Simulation summary

Task: estimate the r2SCAN+rVV10 result for CrRu2Rh6 (space group C2/m) (+2.4% biaxial strain in the (001) plane, other dimensions held).
Answer: density of states within about 0.2 eV of the Fermi level 1.122 states/eV per atom, energy relative to the unstrained cell 31.78 meV/atom and mean in-plane stress, positive in tension 14.71 GPa

Q: What does TPSS give for delta-WN (+4.5% uniaxial strain along [0001], other dimensions held)?
A: The density of states within about 0.2 eV of the Fermi level is 0.565 states/eV per atom and the mean Fermi velocity is 6.741 10⁵ m/s.

Q: What does LAK give for CuInSn (space group F4̄3m)?
A: The density of states within about 0.2 eV of the Fermi level is 0.350 states/eV per atom and the mean Fermi velocity is 11.52 10⁵ m/s.

Task: estimate the PBEsol result for MgMnRhPt (space group F4̄3m).
Answer: density of states within about 0.2 eV of the Fermi level 0.476 states/eV per atom, mean Fermi velocity 3.182 10⁵ m/s, spin polarisation near the Fermi level 39.17 %, shear modulus (Hill average) 76.24 GPa, Young's modulus (Hill average) 197.5 GPa and elastic constant C11 223.7 GPa

Task: estimate the r2SCAN result for LaRhNiSnSb (space group P4/nmm).
Answer: density of states within about 0.2 eV of the Fermi level 0.622 states/eV per atom

Task: estimate the HSE06 result for NbSi₃C₄ (space group R3m).
Answer: density of states within about 0.2 eV of the Fermi level 0.258 states/eV per atom

Task: estimate the rev-vdW-DF2 result for Pb₂CaNBi (space group P4/mmm).
Answer: density of states within about 0.2 eV of the Fermi level 0.383 states/eV per atom

Task: estimate the rev-vdW-DF2 result for SnNS₃ (space group R3̄) (-3.6% uniaxial strain along [11-20]).
Answer: density of states within about 0.2 eV of the Fermi level 0.244 states/eV per atom, energy relative to the unstrained cell 1.643 meV/atom and uniaxial stress, positive in tension -0.790 GPa

Task: estimate the LDA result for Zr₄AuAsO₂ (space group P6̄m2).
Answer: density of states within about 0.2 eV of the Fermi level 0.416 states/eV per atom

Task: estimate the HSE06 result for Y₆Ga₂N (space group Fm3̄m).
Answer: density of states within about 0.2 eV of the Fermi level 0.637 states/eV per atom, shear modulus (Hill average) 45.07 GPa, Young's modulus (Hill average) 109.8 GPa, elastic constant C11 117.5 GPa, elastic constant C12 38.34 GPa and elastic constant C44 49.17 GPa

Task: estimate the BEEF-vdW result for V₂Ir (space group Fd3̄m).
Answer: density of states within about 0.2 eV of the Fermi level 0.545 states/eV per atom

Q: What does r2SCAN+rVV10 give for Zr6WSb2 (space group P-62m)?
A: The density of states within about 0.2 eV of the Fermi level is 0.721 states/eV per atom.

Task: estimate the LDA result for C54 TiGe₂.
Answer: density of states within about 0.2 eV of the Fermi level 0.350 states/eV per atom

Q: What does r2SCAN give for Cu₄CoAl₅ (space group P4/mmm) (on the lattice of Ir4CoAl5)?
A: The density of states within about 0.2 eV of the Fermi level is 0.211 states/eV per atom, the spin polarisation near the Fermi level is 6.80 % and the largest spin moment on one atom is 0.935 μB.

Q: What does r2SCAN+D3(BJ) give for TaWV₂C₄ (space group C2/m) (remark: doubtful: the average over energy may be far from the value at the Fermi level itself, and can even change the other way)?
A: The density of states within about 0.2 eV of the Fermi level is 0.417 states/eV per atom.

Q: What does WC give for TaTi₂C (space group Cmmm)?
A: The density of states within about 0.2 eV of the Fermi level is 0.770 states/eV per atom and the mean Fermi velocity is 2.532 10⁵ m/s.